First-principles data

Co(iPr-amd)2 adsorbed on Co/Si-terminated CoSi(100) precovered with 0.6 iPr-amd per nm² (1.56 nm² cell, iPr-amd: N,N'-diisopropylacetamidinate) was studied in RPBE//rev-vdW-DF2 (remark: the same calculation in rev-vdW-DF2 missed its lab check on clean surfaces; an adsorbed state may be short-lived; close to its periodic image, so may depend on the cell's size; may be bound too weakly, as this method favours another spin), where its coverage-induced change in adsorption energy from the clean surface (positive if weaker) equals 2.21 eV. Within rev-vdW-DF2, (CH3)2NNH2 on acac-precovered Ir(111) (3.1 acac/nm²) (1.61 nm² cell, acac: acetylacetonate) (remark: this method missed its lab check on clean surfaces; the layer has a lower arrangement that the search missed; the search may have missed a lower arrangement of the layer; the clean surface's cell may differ in width; it binds differently on the clean surface) is found to have a coverage-induced change in adsorption energy from the clean surface (positive if weaker) of 1.41 eV. Al(N(CH3)2)3 adsorbed on Al/Sc-terminated Al3Sc(111) precovered with 3.4 N(CH3)2 per nm² (in-plane cell area 2.03 nm²) was studied in rev-vdW-DF2 (remark: this method missed its lab check on clean surfaces; it binds differently on the clean surface), where its coverage-induced change in adsorption energy from the clean surface (positive if weaker) equals 1.46 eV. adsorbed HCOOH on Me-amd-precovered (2.4 nm⁻²) Ru(10-15) (1.69 nm² cell, Me-amd: N,N'-dimethylacetamidinate) was studied in optB88-vdW//rev-vdW-DF2 (remark: the same calculation in rev-vdW-DF2 missed its lab check on clean surfaces; an adsorbed state may be short-lived; the clean surface's cell may differ in width), where its coverage-induced change in adsorption energy from the clean surface (positive if weaker) equals 0.45 eV. Within r²SCAN+rVV10//rev-vdW-DF2, 1,3-cyclohexadiene on the Mo(110) surface with 10.7 CO/nm² preadsorbed (1.12 nm² cell, chd: 1,3-cyclohexadiene) (remark: the same calculation in rev-vdW-DF2 missed its lab check on clean surfaces; it binds differently on the clean surface) is found to have a coverage-induced change in adsorption energy from the clean surface (positive if weaker) of 2.45 eV. adsorbed Al(CH3)3 on CoAl(110) (mixed Al/Co termination, CH2CHCH2 precoverage 3.3 nm⁻²) (in-plane cell area 0.91 nm²) was studied in rev-vdW-DF2 (remark: this method missed its lab check on clean surfaces; an adsorbed state may be short-lived; it may split as it lands), where its coverage-induced change in adsorption energy from the clean surface (positive if weaker) equals 0.39 eV. Within RPBE//rev-vdW-DF2, Si3H8 adsorbed on Ni-terminated δ-Ni2Si(100) (axes b < a < c) precovered with 5.7 Cl per nm² (1.05 nm² cell) (remark: the same calculation in rev-vdW-DF2 missed its lab check on clean surfaces; an adsorbed state may be short-lived; it may split as it lands; an adsorbate has partly split) is found to have a coverage-induced change in adsorption energy from the clean surface (positive if weaker) of 1.81 eV. HCOO* on hfac-precovered Rh(111) (1.3 hfac/nm²) (1.57 nm² cell, hfac: hexafluoroacetylacetonate) was studied in r²SCAN+rVV10//rev-vdW-DF2 (remark: the same calculation in rev-vdW-DF2 missed its lab check on clean surfaces; the slab's lower magnetic state isn't used; the clean surface's cell may differ in width), where its coverage-induced change in adsorption energy from the clean surface (positive if weaker) equals -0.13 eV. Within optB88-vdW//rev-vdW-DF2, WOF4 adsorbed on the silicon-terminated (112) face of tetragonal WSi2 already covered with 6.4 chlorine atoms per square nanometer (in-plane cell area 1.24 nm²) (remark: the same calculation in rev-vdW-DF2 missed its lab check on clean surfaces; the surface itself rearranges; the layer has a lower arrangement that the search missed; may include a further rebuilding of the surface; it binds differently on the clean surface) is found to have a coverage-induced change in adsorption energy from the clean surface (positive if weaker) of 0.05 eV. SiH4 on Ni/Si-terminated NiSi(111) + 1.9 Me-amd/nm² precoverage (1.54 nm² cell, Me-amd: N,N'-dimethylacetamidinate) was studied in rev-vdW-DF2 (remark: this method missed its lab check on clean surfaces; an adsorbed state may be short-lived; the search may have missed a lower arrangement of the layer; the clean surface's cell may differ in width), where its coverage-induced change in adsorption energy from the clean surface (positive if weaker) equals -0.01 eV. Within rev-vdW-DF2, RhF6 adsorbed on the Rh-precovered (15.8 nm⁻²), Al/Rh-terminated (110) surface of RhAl (in-plane cell area 1.01 nm²) (remark: this method missed its lab check on clean surfaces; the surface itself rearranges; the program warned about an electronic state; an adsorbed state may be short-lived; it may split as it lands; the clean surface was searched harder than the layer) is found to have a coverage-induced change in adsorption energy from the clean surface (positive if weaker) of 1.18 eV. MoH2Cp2 adsorbed on Si-terminated tetragonal MoSi2(112) precovered with 6.1 Cl per nm² (in-plane cell area 1.65 nm²) was studied in rev-vdW-DF2 (remark: this method missed its lab check on clean surfaces; the surface itself rearranges; includes a transfer of charge that depends on the cell, and is probably overstated; an adsorbed state may be short-lived; the search may have missed a lower arrangement of the layer; may include a further rebuilding of the surface; it binds differently on the clean surface), where its coverage-induced change in adsorption energy from the clean surface (positive if weaker) equals 0.44 eV. SiH3SiH2 on Ru/Si-terminated RuSi(110) (CsCl type) with 8.2 Si/nm² precoverage (in-plane cell area 0.97 nm²) was studied in r²SCAN+rVV10//rev-vdW-DF2 (remark: the same calculation in rev-vdW-DF2 missed its lab check on clean surfaces; the surface itself rearranges; an adsorbed state may be short-lived; a bond is so stretched that an adsorbate may be little more than its pieces; the clean surface was searched harder than the layer), where its coverage-induced change in adsorption energy from the clean surface (positive if weaker) equals 1.60 eV. SiH2I2 adsorbed on Si-terminated C54-TiSi2(111) precovered with 3.9 (Cp) per nm² (in-plane cell area 1.82 nm²) was studied in rev-vdW-DF2 (remark: this method missed its lab check on clean surfaces; an adsorbed state may be short-lived; it may split as it lands; a pose with a barely broken bond is lower; the layer has a lower arrangement that the search missed; the clean surface's cell may differ in width; it binds differently on the clean surface), where its coverage-induced change in adsorption energy from the clean surface (positive if weaker) equals 0.04 eV. a Si3H8 adsorbate on Si-terminated NbSi2(10-12) bearing 9.1 Cl atoms nm⁻² (in-plane cell area 1.53 nm²) was studied in optB88-vdW//rev-vdW-DF2 (remark: the same calculation in rev-vdW-DF2 missed its lab check on clean surfaces; the surface itself rearranges; an adsorbed state may be short-lived; it may split as it lands; the layer has a lower arrangement that the search missed; the search may have missed a lower arrangement of the layer; may include a further rebuilding of the surface; it binds differently on the clean surface), where its coverage-induced change in adsorption energy from the clean surface (positive if weaker) equals 0.44 eV. Ti(CH3)Cl3 adsorbed on Al-terminated Al3Ti(110) precovered with 10.0 Cl per nm² (1.4 nm² cell) was studied in RPBE//rev-vdW-DF2 (remark: the same calculation in rev-vdW-DF2 missed its lab check on clean surfaces; the surface itself rearranges; an adsorbed state may be short-lived; the layer has a lower arrangement that the search missed; may include a further rebuilding of the surface; the clean surface was searched harder than the layer; it binds differently on the clean surface), where its coverage-induced change in adsorption energy from the clean surface (positive if weaker) equals 1.19 eV. Al(CH3)2Cl adsorbed on Al-terminated θ-CuAl2(001) precovered with 2.2 Me-amd per nm² (1.83 nm² cell, Me-amd: N,N'-dimethylacetamidinate) was studied in rev-vdW-DF2 (remark: this method missed its lab check on clean surfaces; the layer rearranges into a lower form than its reference; the clean surface's cell may differ in width), where its coverage-induced change in adsorption energy from the clean surface (positive if weaker) equals -0.19 eV. Within RPBE//rev-vdW-DF2, SiH2I2 on Si-terminated IrSi(011) (cell axes b < a < c) pre-covered with 8.3 I/nm² (in-plane cell area 1.57 nm²) (remark: the same calculation in rev-vdW-DF2 missed its lab check on clean surfaces; an adsorbed state may be short-lived; it may split as it lands; it binds differently on the clean surface) is found to have a coverage-induced change in adsorption energy from the clean surface (positive if weaker) of 0.02 eV. Within optB88-vdW//rev-vdW-DF2, AlI3 adsorbed on (110)-oriented, Al/Ir-terminated IrAl after prior adsorption of 4.9 I atoms per nm² (in-plane cell area 1.02 nm²) (remark: the same calculation in rev-vdW-DF2 missed its lab check on clean surfaces; it may split as it lands) is found to have a coverage-induced change in adsorption energy from the clean surface (positive if weaker) of 2.18 eV. Within RPBE//rev-vdW-DF2, Al(CH3CH(CH2)CH3)3 adsorbed on Al-terminated RuAl(100) precovered with 1.9 acac per nm² (1.61 nm² cell, acac: acetylacetonate) (remark: the same calculation in rev-vdW-DF2 missed its lab check on clean surfaces; it binds differently on the clean surface) is found to have a coverage-induced change in adsorption energy from the clean surface (positive if weaker) of 1.68 eV. Within r²SCAN+rVV10//rev-vdW-DF2, AlH(CH3)2 adsorbed on Al-terminated γ-TiAl(110) precovered with 3.7 CH3CH(CH3)O per nm² (in-plane cell area 1.37 nm²) (remark: the same calculation in rev-vdW-DF2 missed its lab check on clean surfaces; an adsorbed state may be short-lived; the search may have missed a lower arrangement of the layer; the slab's lower magnetic state isn't used; it binds differently on the clean surface) is found to have a coverage-induced change in adsorption energy from the clean surface (positive if weaker) of 0.20 eV. a SiH3CH3 adsorbate on Si-terminated Mo3Si(110) bearing 7.4 Br atoms nm⁻² (in-plane cell area 1.35 nm²) was studied in RPBE//rev-vdW-DF2 (remark: the same calculation in rev-vdW-DF2 missed its lab check on clean surfaces; it binds differently on the clean surface), where its coverage-induced change in adsorption energy from the clean surface (positive if weaker) equals 0.87 eV. Within RPBE//rev-vdW-DF2, AlH3(N(CH3)3) adsorbed on Al/Ni-terminated NiAl(110) precovered with 3.0 Me-amd per nm² (1.64 nm² cell, Me-amd: N,N'-dimethylacetamidinate) (remark: the same calculation in rev-vdW-DF2 missed its lab check on clean surfaces; the clean surface's cell may differ in width; it binds differently on the clean surface) is found to have a coverage-induced change in adsorption energy from the clean surface (positive if weaker) of 1.19 eV.